Simulation summary

| crystal | symmetry | system | theory | remark | result |
|---|---|---|---|---|---|
| Ni | Fm-3m | free-standing 1 nm diameter [100] nanowire, 26 atoms in one repeat length | r2SCAN on rescaled PBEsol geometries | not checked against measurements | excess energy with respect to bulk at 0 K 0.711 eV/atom; surface excess energy based on nominal area at 0 K 2.71 J/m2 |
| diamond cubic Si | Fd-3m | substitutional Pt adjacent to substitutional Zn, lowest-energy configuration for each charge state | HSE06 | - | minimum principal component of the elastic dipole tensor for q = 0 (positive = expansive) -4.8 eV; second-largest principal component of the elastic dipole tensor for charge state 0 (positive if the defect expands the lattice) 0.6 eV; elastic dipole tensor, max. principal value (q = 0, > 0 for expansion) 0.6 eV |
| O vacancy near the o-HfO2(100)/a-SiO2 interface | - | 5.0 Å into the amorphous SiO2 from interface 1, total charge 0, reaction: Si-Si + a free H atom → Si• + H-Si, or a bridge of H | LC-ωPBE | one path at one site in one model; an end point may not be fully relaxed; may include a change elsewhere in the stack; not checked against measurements | E_IS relative to neutral site + free H atom 0.05 eV |
| the reaction CH3CH2OH* → CH3CH2O* + H* on Mo(110) precovered with 10.7 O per nm² | - | 1.12 nm² cell | harmonic transition-state theory on optB88-vdW//rev-vdW-DF2 | the same calculation in rev-vdW-DF2 missed its lab check on clean surfaces' barriers; the layer rearranges into a lower form than its reference; the layer has a lower arrangement that the search missed | log10 k_b (s⁻¹ per site, unit coverages) at 300 °C -2.5 |
| β-Si3N4(0001) (NH2: 6.0/nm², NH: 6.0/nm²) | - | reaction N-H* + SiHMe(OEt)2 → N-SiHMe(OEt)* + EtOH (first ligand exchange), A_cell = 1.50 nm² | transition-state theory on HSE06-D3(BJ)//r2SCAN+rVV10 with a CCSD(T) cluster correction | r2SCAN+rVV10 missed its lab check on barriers; a higher saddle may lie on the way | log10(k_f/s⁻¹) at 100 °C starting from the adsorbed pre-reaction complex -6.3; log10(k_f/s⁻¹) at 200 °C starting from the adsorbed pre-reaction complex -2.5; log10(k_f/s⁻¹) at 300 °C starting from the adsorbed pre-reaction complex 0.0; log10(k_f/s⁻¹) at 400 °C starting from the adsorbed pre-reaction complex 1.7 |
| w-AlN | - | Sc at the Al position adjacent to a N vacancy, charge -2, spin 1/2, about C1 symmetry, nucleus: Al with 3 N at 1.95 to 1.98 Å, 2.77 Å from the atom with the most spin | HSE06 | - | e²qQ/h of ²⁷Al -5.66 MHz; EFG asymmetry parameter η 0.54; Voronoi spin population of the atom 0.171 electrons; l = 0 projected spin population in the atom's PAW sphere 0.036 electrons; net p-electron spin within the atom's projector augmented-wave sphere 0.038 electrons; N_d↑ − N_d↓ in the atom's PAW sphere 0.004 electrons |
| oxygen interstitial (O_i) in a-InGaZnO4 quenched at a rate of 270 K/ps | - | site where the defect resides as a peroxide in charge state 0, first O coordinated by In (2.15 Å), In (2.21 Å), Zn (2.36 Å), second O by Zn (1.99 Å), Zn (2.12 Å) | DD-PBE0 | a learned potential made the glass; not checked against measurements, and a related check on crystals missed; a single hole may be bound too weakly; one site in one model; a lower form of another sort isn't counted | effective U of the defect -1.08 eV |
| clean IrO2(110) | - | etch step *OH + *OH → *O + H2O(g) (H2O forming from OH and a neighbouring OH; once the site has reacted with 2 HBr), 1.20 nm² slab cell | r2SCAN+rVV10 | a structure isn't fully relaxed; the initial surface may have a lower form | zero-point correction to the reaction energy to the separated products -0.20 eV |
| a-In–Ga–Zn–O with cation ratio In:Ga:Zn = 5:1:6 | - | Zn atom (with a share of the trapped electrons; neighbours O at 2.05, 2.13 and 2.17 Å; nearest metal Zn at 2.60 Å; 1.56 Å from the defect) at an O vacancy (charge 0; the missing O was bonded to 4 Zn; nearest metals Zn at 1.5 Å, Zn at 1.6 Å, Zn at 1.7 Å, Zn at 2.9 Å and Zn at 3.2 Å) | r2SCAN | such values missed their lab check; a learned potential made the glass | ⁶⁷Zn NMR quadrupolar coupling parameter C_Q 19.8 MHz; EFG asymmetry parameter η 0.25 |
| tetragonal TiSrO3 | I4/mcm | Ag at the Ti position, charge -2, spin 1/2, about Ci symmetry, nucleus: Ti with 6 O at 1.84 to 2.01 Å, 3.89 Å from the atom with the most spin, mean of 2 alike | PBEsol on HSE06 geometries | not checked against measurements; some of the distortion may be the host's own | C_Q(⁴⁷Ti) -18.4 MHz |
| hydroxylated monoclinic HfO2 (-111) facet with 2.3 terminal OH and 2.3 μ-OH groups per nm² | - | C atom (in C7H12NOZr; bonded to 3 H and N; one of 2 alike) of the adsorbed product of the step O-Zr(C5H5)(NMe2)2* + H2O → O-Zr(C5H5)(NMe2)(OH)* + HNMe2 (earlier: ZrCp(NMe2)3 binds at O-H and loses NMe2 as HNMe2), coverage 0.76 × 10¹⁴ cm⁻² | r2SCAN+rVV10 | the product may have lower forms | minimum C–H bond length 1.09 Å; longest C–H bond length 1.10 Å; bond distance R(C–N) 1.47 Å; z − z(top heavy atom of the adsorbate-free surface) 1.4 Å |
| ZrHfO4 | Pc | Ga at the Hf position adjacent to La at the Zr position, polar orthorhombic phase, Hf and Zr in alternate (001) planes, charge -1, spin 1/2, about C1 symmetry, nucleus: O with 1 Hf at 2.12 Å, 1 O at 2.13 Å and 2 Zr at 2.15 to 2.19 Å, with the most spin | r2SCAN on HSE06 geometries | this charge is never the stable one | electric quadrupole interaction constant eQV_zz/h of O-17 -6.85 MHz; Voronoi spin population of the atom 0.478 electrons |
| beta-Ga2O3 | C2/m | Br at the O position, O site (CN = 3, two octahedral Ga neighbors), defect charge +1, defect density 1e20 cm^-3, carrier scattering of phonons excluded, mean over crystal directions | PBEsol (partly with r2SCAN force constants) + T-matrix and Boltzmann transport | the same calculation in r2SCAN missed its lab check on dopants that give free carriers; the defect's scattering is probably a little low | lattice thermal conductivity at 300 K with a boundary scattering length of 20 nm 4.97 W m-1 K-1; lattice thermal conductivity at 300 K with a boundary scattering length of 100 nm 7.65 W m-1 K-1; lattice thermal conductivity at 300 K with a boundary scattering length of 1000 nm 11.3 W m-1 K-1 |
| clean (110) surface of tungsten | - | C atom (bonded to 3 H and Al) of intact adsorbed AlMe2Cl, coverage 0.88 × 10¹⁴ cm⁻² | PBEsol ΔSCF on r2SCAN+rVV10 geometries | its lab check passed, but had no case like this; at best metastable, as a reacted form is lower | C 1s binding energy (referenced to the Fermi level, calibrated to one measured line) 283.22 eV |
| the reactant complex of the gas-phase abstraction Ir(Me-amd)(CO)2 + H → Ir(CH3NC(CH3)NCH2)(CO)2 + H2 | - | doublet; Me-amd: N,N'-dimethylacetamidinate | ωB97X-D3(BJ) | - | scissile C–H bond distance 1.11 Å; MBO(C–H) for the bond broken during the reaction 0.95; H–H distance (bond formed in the reaction) 3.43 Å; MBO(H–H) for the bond made in the reaction 0.00 |
| amorphous GeS2 | - | reaction Ge-S + NH3 → Ge-NH2 + H-S of one molecule with one Ge-S bond, at one 2.21 Å bond picked as typical, with the attacked Ge bonded to 4 S, and the leaving S to 2 Ge at an angle of 99° to the bond | transition-state theory on r2SCAN+rVV10 | not checked against measurements; a learned potential made the glass; may be several orders of magnitude too high; no tunnelling or back reaction | log10 of the rate constant in s⁻¹ from the pre-reaction complex at 25 °C -13.5; log10 of the reaction rate per bond in s⁻¹ at 25 °C, in equilibrium with the gas at 1 bar -13.5 |
| clean (0001) surface of ruthenium | - | band of the umbrella of CH3 bonded to two Ru (mixed with the antisymmetric deformation of CH3 bonded to two Ru; one mode per cell) at the reacting site after the step AlMe3 → AlMe2* + Me*, 1.0 nm² per periodic cell | rev-vdW-DF2 | such values missed their lab check in r2SCAN+rVV10; the product may have lower forms | ω_harm 1300 cm⁻¹ |
| amorphous In-Ga-Zn oxide (In:Ga:Zn = 2:3:1) | - | O atom (neighbours Zn at 1.92 Å (which has 4 O), Ga at 1.95 Å (4 O), In at 2.19 Å (5 O), In at 2.46 Å (6 O); 2.85 Å from the defect) at an O vacancy (charge 0; the missing O was bonded to 1 In and 2 Ga; nearest metals Ga at 1.6 Å, In at 1.7 Å, Ga at 2.2 Å, Zn at 2.9 Å and In at 3.1 Å) | r2SCAN | such values missed their lab check; a learned potential made the glass | NQCC C_Q for ¹⁷O -3.03 MHz; EFG asymmetry parameter η 0.47 |
| reaction of W(NH2)2Br3 with NH3 to form W(NH2)3Br2 and HBr in the gas phase | - | - | PW6B95-D3(BJ)//ωB97X-D3(BJ) | the same calculation in ωB97M-V missed its lab check on activation energies; the saddle lies below the separated products; strong spin-orbit coupling is left out | enthalpy of activation at 298 K (doublet pathway, from separated reactants) 13.8 kJ/mol |
| amorphous In-Zn oxide (In:Zn = 1:2) | - | O atom (bonded to 3 In and 1 Zn; 2.70 Å from the defect) at interstitial H (charge -1; as H on metal; nearest metals Zn at 1.8 Å, In at 2.0 Å, In at 2.1 Å, Zn at 2.9 Å and Zn at 2.9 Å) | r2SCAN | such values missed their lab check; a learned potential made the glass; usually not the lowest form at this charge; includes a lasting rearrangement of the glass | NQCC C_Q for ¹⁷O 2.92 MHz; EFG asymmetry parameter η 0.80 |
| AlRu | Pm-3m | Os diffusion via vacancies, substitutional on the Ru site, paired with V_Ru | r2SCAN | - | Q_B(Os, TS) from Bader charge analysis -1.99 e; μ(Os) at the transition state 0 μ_B; transition-state relaxation volume 2.1 Å3; nearest osmium-aluminum distance at the transition state 2.40 Å |
| amorphous Ga-Zn oxide (Ga:Zn = 1:1) | - | O atom (bonded to 1 Ga and 2 Zn; 3.82 Å from the defect) at an O vacancy (charge +2; the missing O was bonded to 2 Ga and 1 Zn; nearest metals Ga at 2.0 Å, Ga at 2.1 Å, Zn at 2.5 Å, Ga at 3.3 Å and Ga at 3.4 Å) | LAK on r2SCAN geometries | such values missed their lab check; a learned potential made the glass | NQCC C_Q for ¹⁷O 4.53 MHz |
| bare Cu(110) | - | Mo atom (in Cl4Mo; bonded to 4 Cl, and to 5 Cu of the surface) of the adsorbed product of the step MoCl5 → MoCl4* + Cl*, coverage 0.93 per nm² | r2SCAN+rVV10 | the product may have lower forms | minimum Mo–Cl bond length 2.43 Å; longest Mo–Cl bond length 2.50 Å; shortest Mo–Cu_surf bond distance 2.72 Å; longest adsorbate–surface Mo–Cu bond 2.97 Å; z − z(top heavy atom of the adsorbate-free surface) 1.7 Å |
| Zn-Ti co-doped wurtzite AlN with 16.7% Zn and 16.7% Ti on the cation sites | - | uniform switching path through layered-hexagonal, (0001) film, ε_biax = +1%, one quasirandom Al32Zn8Ti8N48 cell | LDA | not checked against measurements | energy barrier to polarisation reversal, ΔE_b 228.5 meV per formula unit; energy difference between the reversed and initial states at fixed dopant positions -2.6 meV per formula unit; c-axis spontaneous polarization, half the polarization change on switching 124.2 μC cm⁻² |